Simulation summary

V₃SiC (Cmcm, #63) | r2SCAN meta-GGA | shear elastic modulus 125 GPa | Young's modulus (Y) 317 GPa
Sc₈As₄S₃ (C2/m, #12) | DFT (PBEsol) | ρ_calc 4.30 g/cm³ | energy relative to competing phases 50 meV atom⁻¹ | electronic DOS g(E_F) 0.44 per eV per atom
beta-NaFeO2-type cadmium germanium nitride | HSE06 hybrid DFT | calculated bandgap energy 2.27 eV
Ti₂Si (I4/mcm, #140) | DFT-LDA | compression modulus 156 GPa